Computed values

Within ωB97M-V//ωB97X-D3(BJ), the gas-phase dissociation SiH2(NMe2) → SiH(NMe2) + H (remark: not checked against measurements) is found to have a bond dissociation energy (BDE) at 0 K of 2.04 eV.
gaseous Se(OH)(OMe) (name: hydroxo(methoxo)selenium) was studied in ωB97M-V without VV10//ωB97X-D3(BJ), where its dipole moment equals 0.28 D.
Al-site La (LaAl) in normal spinel MgAl$_2$O$_4$ was studied in r²SCAN (remark: this charge state isn't settled), where its nearest-neighbour La–O distance, charge state -1 equals 2.31 Å and its La off-site displacement, q = -1 equals 0.01 Å.
the aqueous cleavage of the Si-O bond of Si(OSi(OH)3)2(OH)-OSi(OH)3 (a cluster model of SiO2) by OH⁻ (extra explicit waters: 3, etchant: 1 M, mechanism: associative) was studied in LC-ωPBE-D3(BJ)/SMD//B3LYP-D4 (remark: this method missed its lab check; in ωB97M-V/SMD it lies below a neighboring minimum, so is no barrier from that side), where its ΔG of TS1 for Si-O bond formation at 25 °C with respect to the separate reactants equals 22.4 kJ/mol and its G$_{rel}$ of the 2nd TS (H transfer, 25 °C, reference: reactants at infinite separation) equals 9.5 kJ/mol.
The reaction Mo(NMe2)4 → C8H23MoN4* + H* (by C-H scission, on the surface's metal atoms; Mo(NMe2)4 = tetrakis(dimethylamido)molybdenum) at a full inhibitor layer of aniline (bound by aniline → C6H6N* + ½ H2; 4.5 per nm²), less one molecule per cell, on clean TiN(100) (1.78 nm² supercell, gas pressure 10 Pa) was studied in transition-state theory on rev-vdW-DF2//r²SCAN+rVV10 (remark: not checked against measurements; from a constrained structure, not a true saddle; other bonds change too; with estimated vibrations), where its log10 of the reverse rate constant in s⁻¹ at 250 °C equals 8.2.
Within PBEsol, substitutional Ir (Mo site) at the 1/2⟨111⟩ dislocation of edge character in Mo [Im$\bar{3}$m] (dislocation with b = 1/2⟨111⟩ lying along ⟨112⟩ in the (110) slip plane, defect–image distance 7.7 Å along the line) is found to have a shortest interatomic distance to Ir in the bulk crystal of 2.75 Å and a q_Löwdin(Ir), bulk of 0.23 e.
Within transition-state theory on RPBE//r²SCAN+rVV10, the reaction O-H* + (O)2MoCl3* → (O)3MoCl2* + HCl (later ligand exchange; following O-H* + MoCl5 → O-MoCl4* + HCl and then O-H* + O-MoCl4* → (O)2MoCl3* + HCl; the grafted Mo is bonded to two O of the surface) on OH-covered a-SiO$_2$ with 4.1 OH nm⁻² (in-plane supercell area 1.45 nm²) (remark: r2SCAN+rVV10 missed its lab check on barriers; one patch of a glass that a learned potential made; the products lie above the transition state) is found to have a log10 of the rate constant in s⁻¹ at 100 °C of 0.6, a log10 of the rate constant in s⁻¹ at 200 °C of 2.9, a log10 of the rate constant in s⁻¹ at 300 °C of 4.4 and a log10 of the rate constant in s⁻¹ at 400 °C of 5.5.
Within B2GP-PLYP-D3(BJ)//ωB97X-D3(BJ), the gas-phase dissociative ionization e⁻ + Rh(C2H4)(CO) → Rh(CO)⁺ + C2H4 + 2 e⁻ (remark: not checked against measurements) is found to have a thermochemical onset at 0 K of 9.36 eV.
Within LAK + Boltzmann transport with a constant mean free path, PtAg3 [Pm-3m] (r2SCAN structure) (remark: not checked against measurements) is found to have a Δρ$_⊥$/ρ$_0$ (orbital, averaged over three axes, Bλ = 100 T·nm) of 1.4 %, a Δρ$_⊥$/ρ$_0$ (orbital, averaged over three axes, Bλ = 1000 T·nm) of 23 %, an orbital Δρ/ρ (B ∥ I, three-axis average, Bℓ = 100 T nm) of 0.19 % and an orbital Δρ/ρ (B ∥ I, three-axis average, Bℓ = 1000 T nm) of 2.9 %.
Within PBEsol ΔSCF on r²SCAN+rVV10 geometries, an F atom (bonded to Hf; one of 4 alike) of gaseous hafnium tetrafluoride (HfF4) (molecule in isolation) (remark: its lab check passed, but lacked some of these elements) is found to have a F 1s ionization potential (IP, relative to vacuum, aligned to one experimental line) of 692.62 eV and a chemical shift ΔE$_b$ of the fluorine 1s binding energy relative to fluorine bonded to hydrogen in HF vapour of -1.69 eV.
Within r²SCAN, an O atom (bonded to 1 In and 3 Zn at 1.88 to 2.32 Å) in amorphous 5:1:6 indium-gallium-zinc oxide (pristine structure from quench run 1) (remark: such values missed their lab check; a learned potential made the glass) is found to have an electric quadrupole coupling constant C_Q of the O-17 nucleus of 3.57 MHz and a quadrupolar asymmetry parameter η$_Q$ of 0.89.
Within HSE06 (partly with r²SCAN force constants) + T-matrix and Boltzmann transport, In-site P (PIn) in c-In$_2$O$_3$ (indium site of C2 point symmetry, charge q = +2, scattering from mobile carriers omitted, [defect] = 1 × 10²⁶ m⁻³) (remark: the same calculation in r2SCAN missed its lab check on dopants that give free carriers; the defect's scattering is probably a little low) is found to have a mean phonon-defect scattering rate at 0.5 THz (force-constant perturbation only) of 0.33 ns⁻¹, a mean phonon-defect scattering rate at 1 THz (force-constant perturbation only) of 5.8 ns⁻¹, a mean phonon-defect scattering rate at 1.5 THz (force-constant perturbation only) of 41 ns⁻¹, a mean phonon-defect scattering rate at 2 THz (force-constant perturbation only) of 180 ns⁻¹, a mean phonon-defect scattering rate at 3 THz (force-constant perturbation only) of 190 ns⁻¹ and a mean phonon-defect scattering rate at 4 THz (force-constant perturbation only) of 160 ns⁻¹.
the intrinsic SF on (111) in random-alloy ZB Ga$_{0.5}$Al$_{0.5}$Sb (no solute redistribution) was studied in PBEsol on r²SCAN geometries (remark: the same calculation in r2SCAN missed its lab check), where its fault energy equals 31.1 mJ/m².
Within ωB97M-V with measured sublimation enthalpies and rev-vdW-DF2's formation energy of the solid, the net deposition reaction WF$_6$ (g) + 10 SiH$_3$Cl (g) -> WSi$_2$ (s) + 5 SiCl$_2$ (g) + 3 SiF$_2$ (g) + 15 H$_2$ (g) (remark: this method missed its lab check) is found to have a 298 K reaction enthalpy of 3.83 eV.
Tetrakis(ethylmethylamido)hafnium adsorbed on a full inhibitor layer of pyridine (bound by pyridine → C5H4N* + ½ H2; 4.7 per nm²) on bare W(110) (1.48 nm² cell) was studied in rev-vdW-DF2//r²SCAN+rVV10 (remark: not checked against measurements), where its adsorption energy for molecular (undissociated) adsorption, negative if favorable equals -0.62 eV.
Within RPBE, the 60° dislocation with Burgers vector 1/2⟨110⟩ in Ni [Fm$\bar{3}$m] (1/2⟨110⟩(111) slip system, dislocation line along ⟨110⟩, dipole array with a core–core distance of 21 Å) (remark: not checked against measurements) is found to have a (ΔV/V$_{bulk}$)_min of the atomic Voronoi cells at the core of -3.2 %, a maximum change in atomic Voronoi volume relative to bulk at the dislocation core of 6.8 % and a width of the edge displacement-difference profile between 25% and 75% of full slip of 9.4 Å.
ion-pair production in the gas phase (e + TeO$_2$Br → TeOBr⁺ + O⁻ + e) was studied in CCSD(T)//ωB97X-D3(BJ) (remark: not checked against measurements), where its thermochemical onset at 0 K equals 9.94 eV.
Within rev-vdW-DF2//r²SCAN+rVV10, the reaction PCl3 → PCl2* + Cl* on Ge(100)-(2×1), with one H on each dimer atom (1.28 nm² cell) (remark: not checked against measurements; other bonds change too) is found to have an E(adsorbed products) − E(separated reactants) of 0.06 eV.
Within optB88-vdW//rev-vdW-DF2, the reaction MoF* → Mo* + F* on Mo/N-terminated β-Mo2N(001) (remark: the same calculation in rev-vdW-DF2 missed its lab check) is found to have a transition-state energy relative to the adsorbed reactant of 1.04 eV.
The reaction C5H14NSi* + H2O → SiMe3(NMe2) + OH* at a full inhibitor layer of (dimethylamino)trimethylsilane (bound by SiMe3(NMe2) → SiC5H14N* + ½ H2; 1.9 per nm²) on bare Ru(0001) (1.57 nm² cell, gas at 10 Pa) was studied in transition-state theory on optB88-vdW//r²SCAN+rVV10 (remark: r2SCAN+rVV10 missed its lab check on layers' densities and losses), where its E$_a$(from adsorbed state, 250 °C) in the Arrhenius rate law equals 0.77 eV, its log10 of the surface reaction rate constant relative to the adsorbed state, k in s⁻¹, T = 250 °C equals 5.8, its log10 of the reverse rate constant in s⁻¹ at 250 °C equals 4.5, its Arrhenius desorption energy E$_{des}$ of the gaseous product, T = 250 °C equals 1.00 eV, its log10(k$_{des}$/s⁻¹) of the gaseous product at 250 °C equals 9.2 and its lg of the reactive collision probability at the surface at 250 °C equals -7.0.
An O atom (of a hydroxyl; neighbours Zn at 2.07 Å (which has 4 O), In at 2.22 Å (5 O), In at 2.32 Å (6 O); H at 0.969 Å; 0.97 Å from the defect) at interstitial H (charge -1; as a hydroxyl; nearest metals Zn at 2.4 Å, Zn at 2.5 Å, In at 2.8 Å, In at 2.9 Å and In at 2.9 Å) in amorphous 2:2:1 indium-gallium-zinc oxide was studied in r²SCAN ΔSCF (remark: a learned potential made the glass; metals trap two of the electrons, and in HSE06 such forms are almost never as stable as charge +1; includes a lasting rearrangement of the glass; without the cell's charged background, about 0.2 eV higher per unit of positive charge), where its O 1s core-level binding energy shift relative to the O average in the defect-free film equals 0.97 eV.
the gas-phase dissociation WCl5(AsH3) → WCl5 + AsH3 was studied in PBE0-D3(BJ)//ωB97X-D3(BJ) (remark: not checked against measurements), where its bond dissociation energy (BDE) at 0 K equals 0.56 eV.
A Cl atom (in Cl2HSi; bonded to Si; one of 2 alike) of reacted SiHCl3 (split into Cl2HSi (on Ni) and Cl (on Al and Ni)) on clean NiAl(110) (surface concentration Γ = 1.08 nm⁻²) was studied in RPBE ΔSCF on r²SCAN+rVV10 geometries (remark: not checked against measurements; other products may be lower), where its Cl 2p3/2 binding energy shift relative to Cl bonded to Si in gas-phase SiHCl$_3$ (work function of the adsorbate-free surface added) equals -2.76 eV.
A surface Si atom (bonded to 3 Co and 2 Si, and to O of the adsorbate; level with the adsorbate-free surface's top heavy atom) beside reacted EtCOOH (split into C3H5O (on Co and Si) and OH (on Si)) on Si-terminated bare CoSi$_2$(111) surface (outermost trilayer Si-Co-Si) (surface concentration Γ = 0.91 nm⁻²) was studied in r²SCAN on r²SCAN+rVV10 geometries (remark: other products may be lower), where its Bader charge on Si in the ground state equals 1.27 e and its net Bader charge of the core-ionized silicon atom, core-hole charge included equals 0.46 e.